Computed values

ordered PtTe0.5Se0.5 (space group P-6m2, hexagonal)
functional: PET-MAD-S 1.6 (machine-learned potential)
energy of mixing ΔE_mix (reference states: PtTe and PtSe, both in space group P63/mmc): 3.038 meV per atom